DFT results

Pd2CuO3 (space group Cccm) | r2SCAN+rVV10 | total magnetic moment per atom 0.00 μB per atom
ZnCaO2 (space group R-3m) | r2SCAN | total magnetic moment per atom 0.00 μB per atom
Be5O2N2 (space group P63/mmc) | r2SCAN | total magnetic moment per atom 0.00 μB per atom
rubidium disilicate (Rb2Si2O5) (space group C2/c) | PBEsol | total magnetic moment per atom 0.00 μB per atom
ordered In0.5Al1.5Te3 (space group Pm) | r2SCAN | total magnetic moment per atom 0.00 μB per atom
IrZrCa2Sr3 (space group P4/nmm) | PBEsol | total magnetic moment per atom 0.00 μB per atom
PdRh3Mo2O12 (space group Cmm2) | r2SCAN+U | total magnetic moment per atom 0.06 μB per atom
TaInO2F4 (space group P21/c) | HSE06 | total magnetic moment per atom 0.00 μB per atom
ZnRhMg4 (space group I422) | r2SCAN-L | total magnetic moment per atom 0.00 μB per atom
Sn2BiO6 (space group P42/mnm) | r2SCAN | total magnetic moment per atom 0.00 μB per atom
manganese selenide (MnSe) (space group P63mc) | HSE06 | total magnetic moment per atom 0.00 μB per atom
Al3LiH (space group P4/nmm) | r2SCAN | total magnetic moment per atom 0.00 μB per atom
SnMgAg2Te4 (space group I-42m) | r2SCAN | total magnetic moment per atom 0.00 μB per atom
Mg3Pb2Ba2Tl2Ge4S16 (space group I-42d) | HSE06 | total magnetic moment per atom 0.00 μB per atom
Be2GeSiN4 (space group Pmn21) | HSE06 | total magnetic moment per atom 0.00 μB per atom
BiLaCa2Te2 (space group P-3m1) | rev-vdW-DF2 | total magnetic moment per atom 0.00 μB per atom